Simulation summary

Calculations on PbLu$_{2}$Se$_{4}$ (space group No. 36) with HSE06+D3 yield a calculated band-gap energy of 1.87 eV.

With hybrid DFT (HSE06), we obtain for Ca2BiF7 (space group Fmm2) a calculated band-gap energy of 7.02 eV.

With hybrid DFT (HSE06), we obtain for indium(I) chloride (space group No. 225) a calculated band-gap energy of 1.85 eV.

With r2SCAN0, we obtain for lithium trifluoroberyllate (space group No. 61) a calculated band-gap energy of 12.16 eV.

With hybrid DFT (HSE06), we obtain for K$_{2}$LiAlP$_{2}$ (space group No. 72) a calculated band-gap energy of 2.64 eV.

Calculations on monoclinic fergusonite lutetium niobate with hybrid DFT (HSE06) yield a calculated band-gap energy of 5.21 eV.

Calculations on PbHgF$_{4}$ (space group No. 26) with hybrid DFT (HSE06) yield a calculated band-gap energy of 3.30 eV.

With DFT (r2SCAN), we obtain for LuNiP (space group No. 187) a calculated band-gap energy of 0.00 eV.